First-principles data

Compound  System  Theory  Remark  Dissociation energy D_0 [eV]
the gas-phase dissociation MoSCl3⁻ → MoSCl2 + Cl⁻  -  ωB97M-V//ωB97X-D3(BJ)  not checked against measurements  2.96
gas-phase dissociation ZrCp2Cl⁺ → ZrCp2⁺ + Cl  -  ωB97M-V//ωB97X-D3(BJ)  not checked against measurements  4.37
gas-phase dissociation GeH2(vinyl)⁻ → GeH(vinyl) + H⁻  -  ωB97M-V//ωB97X-D3(BJ)  not checked against measurements  3.07
the gas-phase dissociation CuCp2⁻ (rearranged) → CuCp⁻ + Cp  -  ωB97M-V//ωB97X-D3(BJ)  not checked against measurements; the double hybrid and the other functionals disagree; a structure keeps a stray imaginary mode  3.33
SiBr⁻ formation by gas-phase elimination of atomic I from SiBrI⁻  -  ωB97M-V//ωB97X-D3(BJ)  not checked against measurements  3.18
splitting of gaseous AuBr⁻ into a neutral gold atom and a singly charged bromine anion  -  ωB97M-V//ωB97X-D3(BJ)  not checked against measurements  1.34
the gas-phase dissociation C2H5Cl⁻ (in loosely held pieces) → C2H5⁻ + Cl  parent molecule: chloroethane  ωB97M-V//ωB97X-D3(BJ)  not checked against measurements  4.02
gas-phase dissociation In(OiPr)3⁻ → In(OiPr)2 + OiPr⁻  -  ωB97M-V//ωB97X-D3(BJ)  not checked against measurements  2.81
cleavage of free PtBr4⁺ into PtBr3 and Br with the charge retained on the Br fragment  -  ωB97M-V//ωB97X-D3(BJ)  not checked against measurements; a ground state's spin is unsure  3.52
reaction Mo(CO)(NH3)⁺(g) → Mo(CO)⁺(g) + NH3(g)  -  ωB97M-V//ωB97X-D3(BJ)  not checked against measurements  1.99
gas-phase dissociation Bi(vinyl)3⁺ → Bi(vinyl)2 + C2H3⁺  -  ωB97M-V//ωB97X-D3(BJ)  not checked against measurements  2.89
gas-phase dissociation InMe3(py)⁺ → InMe3 + pyridine⁺  py: pyridine  ωB97M-V//ωB97X-D3(BJ)  not checked against measurements  2.68
gas-phase dissociation SiHMe(OEt)⁻ → SiMe(OEt)⁻ + H  -  ωB97M-V//ωB97X-D3(BJ)  not checked against measurements  3.28
gas-phase dissociation As(tBu)⁺ (rearranged) → As⁺ + tBu  -  ωB97M-V//ωB97X-D3(BJ)  not checked against measurements; an atom's spin-orbit lowering may be too small  3.95
fragmentation of gaseous PtBr⁺ to Pt⁺ and neutral Br  -  ωB97M-V//ωB97X-D3(BJ)  not checked against measurements; includes a large, rough spin-orbit shift  2.22
gas-phase dissociation Ti(OMe)2⁺ → Ti(OMe)⁺ + OCH3  -  ωB97M-V//ωB97X-D3(BJ)  not checked against measurements; unsure, as CCSD(T) disagrees  4.57